First-principles data

According to DFT-PBEsol, the band of the Si-O stretch of OH bonded to Hf and Si (mixed with the torsion of OH bonded to Si; 2 modes per cell) at the reacting site before the step Hf-O-H* + ZrCl4 → Hf-O-ZrCl3* + HCl (earlier: HfCl4 binds at O-H and loses Cl as HCl, then H2O replaces the grafted group's Cl with OH, releasing HCl (three times)) on SiO2(101) (α-cristobalite, 4.9 single silanols/nm²) (1.6 nm² cell) (remark: not checked against measurements; rough, from few k-points) has an IR intensity per cell summed over both in-plane directions of 240 km/mol.

According to DFT-PBEsol, the band of the twist of NH2 bonded to Hf and N (mixed with the rock of NH2 bonded to Hf and N; bend of NH bonded to Hf and N; one mode per cell) at the reacting site after the step N-HfCl3* + N2H4 → N-HfCl2(NHNH2)* + HCl (earlier: HfCl4 binds at N-H and loses Cl as HCl) on β-Si3N4(0001) covered with NH2 (6.0 nm⁻²) and NH (6.0 nm⁻²) (1.5 nm² cell) (remark: not checked against measurements; the product may have lower forms) has an infrared intensity per cell for polarization perpendicular to the surface of 4.0 km/mol.